First-principles data

At the r2SCAN level, monoclinic Y₂NiCu in P2₁/m shows an average Bader charge of Y of 1.49 e, an average Bader charge of Ni of -1.61 e and an average Bader charge of Cu of -1.37 e.
According to r2SCAN, Li5Ca7Sn11 in Cmcm has an average Bader charge of Li of 0.86 e, an average Bader charge of Ca of 1.37 e and an average Bader charge of Sn of -1.26 e.